Computed values

| Formula | Symmetry | Method | Result | expt. |
|---|---|---|---|---|
| tetragonal sodium hydroxide | No. 139 | r2SCAN+rVV10 | mass density 1.27 g/cc; cohesive energy (E_coh) 3.50 eV atom⁻¹ | NaOH (Cmcm): density = 2.03 g/cm³, cohesive energy = 999.75 kJ/mol (enthalpy of atomisation at 298 K) |
| trigonal TlLaOSe | No. 164 | r2SCAN | mass density 7.07 g/cc; signed distance to the hull of all other phases (positive above) 26 meV atom⁻¹; cohesive energy (E_coh) 5.11 eV atom⁻¹ | - |
| monoclinic K35F39 | No. 10 | r2SCAN | mass density 2.37 g/cc; signed distance to the hull of all other phases (positive above) 23 meV atom⁻¹; cohesive energy (E_coh) 3.63 eV atom⁻¹ | - |
| hexagonal Ti2Ga | No. 194 | r2SCAN | mass density 5.58 g/cc; signed distance to the hull of all other phases (positive above) 125 meV atom⁻¹; cohesive energy (E_coh) 4.40 eV atom⁻¹; DOS at the Fermi level 0.43 per eV per atom | - |